Calculated properties

LiNiPd$_{2}$ (P4/mmm, #123) by r²SCAN (remark: the magnetic order is undecided) -> maximum on-site magnetic moment 1.20 μ_B, saturation magnetic polarisation J$_{s}$ 0.32 T, abs(P(E$_{F}$)) 54 %
FeNbO$_{2}$F$_{4}$ (C2/c, #15) by r2SCAN+U+rVV10 -> maximum on-site magnetic moment 4.04 μ_B, saturation magnetic polarisation J$_{s}$ 0.00 T, FM stabilisation energy against the most favourable competing order -69 meV per magnetic atom
Cr2Mn3H5 (P4/m) by r²SCAN -> maximum on-site magnetic moment 2.56 μ_B, saturation magnetic polarisation J$_{s}$ 0.00 T, abs(P(E$_{F}$)) 0.00 %
Cu$_{2}$Al$_{2}$O$_{5}$ (Pna2$_{1}$, #33) by r²SCAN -> maximum on-site magnetic moment 0.65 μ_B, saturation magnetic polarisation J$_{s}$ 0.00 T, FM stabilisation energy against the most favourable competing order -2 meV per magnetic atom
LaCu$_{2}$O$_{4}$ (C2/c, #15) by r2SCAN+U (remark: the magnetic order is undecided) -> maximum on-site magnetic moment 0.63 μ_B, saturation magnetic polarisation J$_{s}$ 0.14 T, FM stabilisation energy against the most favourable competing order 1 meV per magnetic atom
FeScRuO5 (P21/c) by r2SCAN+U -> maximum on-site magnetic moment 3.86 μ_B, saturation magnetic polarisation J$_{s}$ 0.00 T, FM stabilisation energy against the most favourable competing order -109 meV per magnetic atom
NaVSe$_{2}$ (R$\bar{3}$m, #166) by r2SCAN+rVV10 (remark: the magnetic order is undecided) -> maximum on-site magnetic moment 1.90 μ_B, saturation magnetic polarisation J$_{s}$ 0.28 T
BaMgVF6 (Cccm) by r2SCAN+U -> maximum on-site magnetic moment 2.26 μ_B, saturation magnetic polarisation J$_{s}$ 0.00 T, FM stabilisation energy against the most favourable competing order -36 meV per magnetic atom